Ru(0001) with adsorbed CCHC(C)CHCHCC was studied in rev-vdW-DF2, where its shortest bond from adsorbate C to surface Ru equals 1.97 Å and its longest C-C bond length within the adsorbate equals 1.48 Å.